DFT results

The reaction Cu(OCH3)* + Cl* + CH3OH(g) → Cu(OCH3)2* + HCl(g) at a top Cu atom (originally bonded to 4 Cl) on CuCl2 surface with (001) orientation (surface area of 1.67 nm² per cell) was studied in RPBE//r2SCAN+rVV10 (remark: not checked against measurements; a lower magnetic state may exist; a state may be metastable; its electronic state is in doubt), where its reaction energy for uptake of the ligand equals 0.44 eV.
The reaction Hf(NMe2)3* + F* + Ga(NMe2)3(g) → Hf(NMe2)4* + GaF(NMe2)2(g) at a top Hf atom (originally bonded to 5 F and 1 O) on amorphous HfO2 (6.7 F nm⁻²) (surface area of 1.19 nm² per cell) was studied in rev-vdW-DF2//r2SCAN+rVV10 (remark: not checked against measurements; a state may be metastable; one patch of a glass that a learned potential made; the surface is metastable, as it has a lower form), where its reaction energy for uptake of the ligand equals 1.42 eV.